{"compound": "α-quartz SiO2", "space_group": "P3221", "system": "Zr on Si's site next to interstitial Li, charge 0, spin 1/2, about C2 symmetry, nucleus: O with 2 Si at 1.60 to 1.62 Å, 3.86 Å from the atom with the most spin, mean of 2 alike", "method": "HSE", "principal ¹⁷O hyperfine value (smallest in size) [MHz]": -1.72, "principal ¹⁷O hyperfine value (middle in size) [MHz]": -1.75, "principal ¹⁷O hyperfine value (largest in size) [MHz]": -2.36, "core-polarization part of the isotropic ¹⁷O hyperfine coupling [MHz]": 0.02}
{"compound": "rutile (titanium dioxide)", "system": "Mo dopant on a Ti site, charge 0, spin 1, about C2h symmetry, nucleus: O with 2 Ti at 1.96 to 1.97 Å and 1 Mo at 1.99 Å, 1.99 Å from the atom with the most spin, mean of 2 alike", "method": "HSE", "principal ¹⁷O hyperfine value (smallest in size) [MHz]": -0.66, "principal ¹⁷O hyperfine value (middle in size) [MHz]": 3.86, "principal ¹⁷O hyperfine value (largest in size) [MHz]": 6.11, "core-polarization part of the isotropic ¹⁷O hyperfine coupling [MHz]": -0.04}
{"compound": "rutile SnO2", "space_group": "P42/mnm", "system": "Os on Sn's site, charge +1, spin 3/2, about D2h symmetry, nucleus: O with 1 Os at 1.98 Å and 2 Sn at 2.12 Å, 1.98 Å from the atom with the most spin, mean of 2 alike", "method": "HSE", "principal ¹⁷O hyperfine value (smallest in size) [MHz]": 0.23, "principal ¹⁷O hyperfine value (middle in size) [MHz]": 4.84, "principal ¹⁷O hyperfine value (largest in size) [MHz]": -8.90, "core-polarization part of the isotropic ¹⁷O hyperfine coupling [MHz]": 3.82}
{"compound": "baddeleyite (zirconium dioxide)", "system": "H interstitial paired with an Y dopant on a Zr site, charge -1, spin 1/2, about C1 symmetry, nucleus: O with 4 Zr at 2.15 to 2.29 Å, 2.15 Å from the atom with the most spin", "method": "HSE", "remark": "this charge is never the stable one", "principal ¹⁷O hyperfine value (smallest in size) [MHz]": 6.19, "principal ¹⁷O hyperfine value (middle in size) [MHz]": 8.60, "principal ¹⁷O hyperfine value (largest in size) [MHz]": -12.1, "core-polarization part of the isotropic ¹⁷O hyperfine coupling [MHz]": 3.12}
{"compound": "alpha-Al2O3", "space_group": "R-3c", "system": "C on O's site next to Zn on Al's site, charge +2, spin 1/2, about C1 symmetry, nucleus: O with 4 Al at 1.83 to 1.98 Å, 2.53 Å from the atom with the most spin", "method": "HSE", "principal ¹⁷O hyperfine value (smallest in size) [MHz]": -7.50, "principal ¹⁷O hyperfine value (middle in size) [MHz]": -7.63, "principal ¹⁷O hyperfine value (largest in size) [MHz]": -26.6, "core-polarization part of the isotropic ¹⁷O hyperfine coupling [MHz]": 4.79}
{"compound": "MgO", "space_group": "Fm-3m", "system": "Sc on Mg's site next to Ti on Mg's site, charge 0, spin 3/2, about C2v symmetry, nucleus: O with 5 Mg at 2.07 to 2.11 Å and 1 Ti at 2.23 Å, 2.23 Å from the atom with the most spin, mean of 2 alike", "method": "HSE", "principal ¹⁷O hyperfine value (smallest in size) [MHz]": -0.15, "principal ¹⁷O hyperfine value (middle in size) [MHz]": 0.68, "principal ¹⁷O hyperfine value (largest in size) [MHz]": 2.00, "core-polarization part of the isotropic ¹⁷O hyperfine coupling [MHz]": 0.43}
{"compound": "monoclinic hafnia", "system": "Ca dopant on a Hf site, charge -1, spin 1/2, about C1 symmetry, nucleus: O with 2 Hf at 1.96 to 2.04 Å and 1 Ca at 2.20 Å, 2.93 Å from the atom with the most spin", "method": "HSE", "remark": "this charge is never the stable one", "principal ¹⁷O hyperfine value (smallest in size) [MHz]": -0.63, "principal ¹⁷O hyperfine value (middle in size) [MHz]": -0.70, "principal ¹⁷O hyperfine value (largest in size) [MHz]": -9.64, "core-polarization part of the isotropic ¹⁷O hyperfine coupling [MHz]": 2.29}
{"compound": "hexagonal La2O3", "space_group": "P-3m1", "system": "N on O's site next to N on O's site, charge +3, spin 1/2, on the O site with 4 La at a mean 2.39 Å and the O site with 4 La at a mean 2.39 Å, about Ci symmetry, nucleus: O with 4 La at 2.38 to 2.46 Å, 2.87 Å from the atom with the most spin, mean of 2 alike", "method": "HSE", "principal ¹⁷O hyperfine value (smallest in size) [MHz]": -1.16, "principal ¹⁷O hyperfine value (middle in size) [MHz]": -1.33, "principal ¹⁷O hyperfine value (largest in size) [MHz]": -7.28, "core-polarization part of the isotropic ¹⁷O hyperfine coupling [MHz]": 1.49}